[GFN1-xTB (tight binding)] CdPb4Se5 in R-3m: stiffness matrix element C44 = 32.55 GPa, ν_VRH = 0.345, isotropic aggregate VP = 3.519 km s⁻¹, polycrystalline shear wave velocity = 1.710 km s⁻¹, θD from the mean sound velocity = 193.4 K
[MACE-MPA-0 (machine-learned potential)] NiSiZr in P4/nmm: stiffness matrix element C44 = 93.37 GPa, ν_VRH = 0.263, isotropic aggregate VP = 6.761 km s⁻¹, polycrystalline shear wave velocity = 3.833 km s⁻¹, θD from the mean sound velocity = 510.8 K
[HSE06] CdHfO3 in R-3: lowest zone-center optical phonon frequency (negative if imaginary) = 103.2 cm^-1
[vdW-DF2] Ba2Bi2Sr in P-3m1: E_f = -0.96 eV per atom